According to DFT-PBEsol, tetragonal KNaTe (space group P4/nmm, tetragonal) has an elastic tensor component C33 of 30.39 GPa, an elastic tensor component C44 of 9.32 GPa, a VRH Poisson's ratio of 0.270, a longitudinal wave velocity of the polycrystalline aggregate of 3.191 km s⁻¹, a polycrystalline transverse sound velocity of 1.791 km s⁻¹ and a Θ_D (elastic) of 183.2 K.
At the DFT-PBEsol level, tetragonal GaBAs2 (space group P-4m2, tetragonal) (+2.4% biaxial strain in the (001) plane) shows an elastic tensor component C33 of 156.4 GPa, an elastic tensor component C44 of 77.68 GPa, a total energy per atom referenced to zero strain of 10.23 meV atom⁻¹, a direction-averaged in-plane stress σ_ip (positive for tension) of 3.794 GPa, a VRH Poisson's ratio of 0.200 and a longitudinal wave velocity of the polycrystalline aggregate of 5.714 km s⁻¹.